Within r²SCAN+rVV10, the band of the N-H stretch of weakly hydrogen-bonded NH bonded to two Si (mixed with the antisymmetric N-H stretch of weakly hydrogen-bonded NH2 bonded to Hf and Si; one mode per cell) at the reacting site after the step N-H* + Hf(NMe2)4 → N-Hf(NMe2)3* + HNMe2 on β-Si3N4(0001) with 6.0 NH2 and 6.0 NH per nm² (1.5 nm² cell) (remark: such values missed their lab check in r2SCAN+rVV10; the product may have lower forms) is found to have a harmonic vibrational frequency of 3520 cm⁻¹ and a harmonic vibrational frequency upon H-to-D isotopic substitution of 2573 cm⁻¹. A F$_{i}$ center in hexagonal NbB$_2$ [P6/mmm] (most stable site, F next to 1 B, F taken from HF with release of H2) was studied in r²SCAN+rVV10 on rescaled r²SCAN geometries (remark: not checked against measurements; the real crystal is probably full of vacancies, unlike this ideal one), where its solution energy without ZPE correction equals 6.04 eV and its zero-point-corrected dissolution energy (zero-point term from r²SCAN) equals 6.01 eV. Within r²SCAN on HSE06 geometries, N on C's site next to Si on C's site in C [Fd-3m] (charge 0, spin 1/2, about Cs symmetry, nucleus: N with 2 C at 1.44 Å and 1 Si at 1.65 Å, part of the defect, 2.04 Å from the atom with the most spin) (remark: the sign means little, as η is near 1) is found to have an e²Qq/h (¹⁴N) of -4.12 MHz. Within binary-encounter-Bethe (BEB) theory on Hartree-Fock orbitals with an ωB97M-V threshold, gaseous Sb(SiMe3)2 (name: bis(trimethylsilyl)antimony) (remark: not checked against measurements) is found to have a rate coefficient for ionization by electron impact (Maxwell–Boltzmann distribution, k_BT_e = 2 eV) of 1.5e-15 m³/s. Within hybrid DFT (HSE06), an O vacancy with added N near the interface of SiO2 on the polar faces of 4H-SiC (0.9 Å into the amorphous SiO2 from interface 1, the Si face, (0001), of 4H-SiC against SiO2) (remark: one site in one model; shallow levels aren't counted) is found to have a favoured charge state with the Fermi energy at the 4H-SiC VBM of 0.00 e and a stable charge state at the CBM of 4H-SiC of -1 e. A Gd$_{Al}$ center in MgAl$_2$O$_4$ spinel was studied in DFT (r2SCAN), where its gadolinium Bader net charge at a total defect charge of 0 equals 2.12 e. the gas-phase protolysis Cu(iPr-amd) + HN(CH3)2 → Cu(N(CH3)2) + HiPr-amd (HiPr-amd: N,N'-diisopropylacetamidine, iPr-amd: N,N'-diisopropylacetamidinate) was studied in r²SCAN-D4//ωB97X-D3(BJ) (remark: the same calculation in ωB97M-V missed its lab check on activation energies; the saddle lies below the separated products), where its enthalpy of the singlet transition state relative to the separated reactants at 298 K equals -110.7 kJ mol⁻¹. A nearest-neighbor V$_{Al}$–N$_{O}$ pair in theta-Al$_2$O$_3$ (charge -2, spin 1, on the Al site with 4 O at a mean 1.77 Å and the O site with 3 Al at a mean 1.83 Å, about Cs symmetry, nucleus: N with 2 Al at 1.93 Å, part of the defect and with the most spin) was studied in r²SCAN on HSE06 geometries (remark: in a test radical the isotropic part was over 25% off the all-electron value), where its a$_{iso}$(¹⁴N) equals 52.0 MHz and its ¹⁴N dipolar HFCC A$_{dip}$ (A∥ = A$_{iso}$ + 2A_dip) equals -21.2 MHz. The recoil ejection of Hf from the surface of m-HfO$_2$($\bar{1}$11) bearing 2.3 nm⁻² terminal and 2.3 nm⁻² bridging OH, then with F substituted for OH at 4.6 nm⁻² (kick along the outward normal to the Hf atom, which has 5 Hf-O and 2 Hf-F bonds to the surface and lies 1.19 Å below the highest atom, 1.31 nm² cell at 0 K) was studied in r²SCAN molecular dynamics (remark: not checked against measurements; may be off, as the trajectory didn't conserve energy well; it passes close to another atom; from the kinematics of one elastic head-on hit from behind, so not a sputtering threshold), where its He ion energy at which the maximum energy transfer equals the threshold recoil energy equals 264 eV, its Ne ion energy at which the maximum energy transfer equals the threshold recoil energy equals 62.1 eV, its Ar ion energy at which the maximum energy transfer equals the threshold recoil energy equals 37.9 eV, its Kr ion energy at which the maximum energy transfer equals the threshold recoil energy equals 26.1 eV, its Xe ion energy at which the maximum energy transfer equals the threshold recoil energy equals 23.2 eV and its critical electron-beam energy for recoil ejection equals 954 keV. Within DFT (r2SCAN), hexagonal MoC(0001) surface [P$\bar{6}$m2] (WC-type structure, 16.9 Å slab, with a stepped cut in a cell of 5.82 × 5.82 Å at 60°, on one of the slab's two faces, for the C atom 0.02 Å below the outermost atom) is found to have a Bader charge of -0.68 e and a minimum C-C distance of 1.367 Å. A N$_{O}$ center in α-Ga$_2$O$_3$ [R$\bar{3}$c] (charge +5, N relaxed off the site, like an interstitial beside a vacancy, no free-carrier scattering, 1e20 defects/cm³, averaged over directions) was studied in r²SCAN + T-matrix and Boltzmann transport (remark: this method missed its lab check on dopants that give free carriers; the defect's scattering is probably a little low), where its lattice thermal conductivity at 300 K with a boundary scattering length of 20 nm equals 4.35 W m-1 K-1, its lattice thermal conductivity at 300 K with a boundary scattering length of 100 nm equals 5.92 W m-1 K-1 and its lattice thermal conductivity at 300 K with a boundary scattering length of 1000 nm equals 8.37 W m-1 K-1. Mg on Hf's site next to interstitial H in HfZrO4 [Pc] (net spin 1 μB at charge 0 and 0 μB at charge -1, in a metastable form at charge -1) was studied in DD-r²SCAN + one-dimensional multiphonon theory with HSE06 coupling (remark: one charge is never the lowest (negative U); the host also self-traps holes; from an extrapolated curve; near or past the s-wave limit, so it only shows fast capture; such values missed their lab check badly, and real capture can be far faster), where its hole capture cross section by direct multiphonon emission at 300 K for the defect in charge state -1 equals 4.7e-13 cm².